When AlIn2O6Sc (R3, #146) is calculated with PW91, the E_mix (ref. ScInO3 and AlInO3, both R3c) is 8.356 meV per atom.